Calculated properties

Ti2TaRh in P4/mmm by DFT (r2SCAN) → ΔE_f -0.46 eV/atom
rhombohedral Ba₄Ru₃TaO₁₂ in R3̄m, rhombohedral by DFT (r2SCAN) → ΔE_f -2.42 eV/atom
tetragonal Fe₄NiPt₄ in I4/mmm, tetragonal by DFT (r2SCAN) → ⟨q_Bader⟩(Fe) 0.60 e, ⟨q_Bader⟩(Ni) 0.28 e, ⟨q_Bader⟩(Pt) -0.67 e
triclinic Mn₂FeGaO₆ in P1, triclinic by r2SCAN+U shifted to the HSE06 gap → RI at 589 nm (vibration direction 39° from b) 2.50, 589 nm refractive index for polarization 33° off the c-axis 2.61, n (λ = 589 nm, E at 6° to a) 2.92
trigonal Ba₃NiRuSbO₉ in P3̄m1, trigonal by r2SCAN+U → convex hull distance ΔE_hull 0.0 meV/atom, volumetric mass density 6.66 g/cm³, ΔE_f with SOC -2.252 eV/atom
orthorhombic BaPtGa₃ in Cmcm, orthorhombic by DFT (r2SCAN) → partial DOS of Ba 5d states at E_F per eV and Ba atom 0.35, partial DOS of Pt 5d states at E_F per eV and Pt atom 0.23, partial DOS of Ga 4s states at E_F per eV and Ga atom 0.043, partial DOS of Ga 4p states at E_F per eV and Ga atom 0.29
orthorhombic Na₃BaYb₂BiSb₂ in Amm2, orthorhombic by r2SCAN+rVV10 → density of states at the Fermi energy 0.26 per eV per atom
Sr2NiCu3Sn4 in P-4m2 by DFT (r2SCAN) → σ_abs/V for a small spherical nanoparticle in water at λ = 400–700 nm 24 μm²/μm³, σ_abs/V for a small spherical nanoparticle in water at λ = 700–1350 nm 5.7 μm²/μm³
Ag8InSn2 in C2/m by DFT (r2SCAN) → plasma frequency 5.30 eV, rms electron group velocity at E_F 8.48 ×10⁵ m/s, resistivity–mean free path product (ρλ) 15.8 ×10⁻¹⁶ Ω m², min. plasma freq. 5.07 eV, maximum plasma frequency 5.42 eV, ρ × λ (best axis) 15.0 ×10⁻¹⁶ Ω m²
monoclinic Ta₂Pd₆Pt in C2/m, monoclinic by DFT (r2SCAN) → ⟨q_Bader⟩(Ta) 1.58 e, ⟨q_Bader⟩(Pd) -0.39 e, ⟨q_Bader⟩(Pt) -0.82 e
rhombohedral PdPtTe₃ in R3̄, rhombohedral by r2SCAN+rVV10 → DOS at the Fermi level (SOC included) 0.45 per eV per atom
CsHgGeSe3 in C2/m by r2SCAN+rVV10 → m*_DOS (electrons) 0.90 m_0, effective density of states at the conduction band edge at 300 K 2.1e+19 cm^-3, energy of the next conduction band above the lowest one 0.53 eV, effective mass of holes 1.7 m_0, valence-band density-of-states effective mass 2.0 m_0, effective density of states for holes at T = 300 K 7.1e+19 cm^-3
Zr3Pd4 in R-3 by DFT (r2SCAN) → position of the reflectivity dip 480 nm, reflectance at the dip 42 %
orthorhombic Sc₂Pt₄GaSn in Amm2, orthorhombic by DFT (r2SCAN) → per-atom electron population of the occupied Ga(4p) states 2.3, centroid of the occupied Ga 4p PDOS (E_F = 0) -3.74 eV, per-atom electron population of the occupied Sn(5s) states 1.4, centroid of the occupied Sn 5s PDOS (E_F = 0) -8.27 eV, per-atom electron population of the occupied Sn(5p) states 2.8, centroid of the occupied Sn 5p PDOS (E_F = 0) -4.05 eV
monoclinic Ti₂CuZn₈ in C2/m, monoclinic by DFT (r2SCAN) → partial DOS of Ti 3d states at E_F per eV and Ti atom 1.00, partial DOS of Cu 3d states at E_F per eV and Cu atom 0.053, partial DOS of Zn 3d states at E_F per eV and Zn atom 0.008
LiAu2 in Cmcm by DFT (r2SCAN) → interband ε_2 at 3 eV 6.5, interband ε_2 at 5 eV 4.4